First-principles data

[r2SCAN meta-GGA] IrNiRhV (space group Pmmm): average Bader volume of V = 8.8 Å3, average Bader volume of Ni = 10.6 Å3, average Bader volume of Rh = 14.8 Å3, average Bader volume of Ir = 17.1 Å3
[r2SCAN meta-GGA] ThOsH6 (space group R-3m): average Bader volume of Th = 19.6 Å3, average Bader volume of Os = 17.6 Å3, average Bader volume of H = 5.4 Å3
[r2SCAN meta-GGA] GeHfNb2 (space group Cmcm): average Bader volume of Hf = 15.8 Å3, average Bader volume of Nb = 17.3 Å3, average Bader volume of Ge = 22.5 Å3
[r2SCAN meta-GGA] CrFeLaP2 (space group I-4m2): average Bader volume of La = 21.4 Å3, average Bader volume of Cr = 10.7 Å3, average Bader volume of Fe = 11.9 Å3, average Bader volume of P = 20.3 Å3
[r2SCAN meta-GGA] Ce2Re3Si5 (space group P4/mnc): average Bader volume of Ce = 18.9 Å3, average Bader volume of Re = 19.0 Å3, average Bader volume of Si = 15.0 Å3
[r2SCAN meta-GGA] PaSiB (space group P-6m2): average Bader volume of Pa = 20.0 Å3, average Bader volume of Si = 11.1 Å3, average Bader volume of B = 14.3 Å3
[r2SCAN meta-GGA] Y2AsSe (space group P4/mmm): average Bader volume of Y = 15.8 Å3, average Bader volume of As = 33.9 Å3, average Bader volume of Se = 31.4 Å3
[r2SCAN meta-GGA] Ag5Al7Sr (space group Imm2): average Bader volume of Sr = 18.4 Å3, average Bader volume of Ag = 22.2 Å3, average Bader volume of Al = 15.1 Å3
[r2SCAN meta-GGA] AuIn2Rh2 (space group P4/mbm): average Bader volume of Rh = 17.7 Å3, average Bader volume of Au = 21.5 Å3, average Bader volume of In = 15.5 Å3
[r2SCAN meta-GGA] Cu2PdSn (space group Pmmn): average Bader volume of Cu = 12.4 Å3, average Bader volume of Pd = 17.1 Å3, average Bader volume of Sn = 16.9 Å3
[r2SCAN meta-GGA] CaCuAu (space group C2/m): average Bader volume of Ca = 13.7 Å3, average Bader volume of Cu = 18.5 Å3, average Bader volume of Au = 28.2 Å3
[r2SCAN meta-GGA] InMg2Pd4Sb (space group R-3m): average Bader volume of Mg = 5.6 Å3, average Bader volume of Pd = 21.2 Å3, average Bader volume of In = 17.5 Å3, average Bader volume of Sb = 20.9 Å3
[r2SCAN+rVV10] ordered InSe0.5S0.5 (space group P3m1): average Bader volume of In = 28.8 Å3, average Bader volume of Se = 37.9 Å3, average Bader volume of S = 30.5 Å3
[r2SCAN meta-GGA] MgPtZn2 (space group Pmmn): average Bader volume of Mg = 5.3 Å3, average Bader volume of Pt = 24.9 Å3, average Bader volume of Zn = 14.6 Å3
[r2SCAN meta-GGA] In2K4O21Si8 (space group P21/c): average Bader volume of K = 20.4 Å3, average Bader volume of In = 13.0 Å3, average Bader volume of Si = 2.8 Å3, average Bader volume of O = 17.9 Å3
[r2SCAN+rVV10] CsGdSeS (space group P63mc): average Bader volume of Cs = 36.2 Å3, average Bader volume of Gd = 17.4 Å3, average Bader volume of Se = 36.5 Å3, average Bader volume of S = 33.2 Å3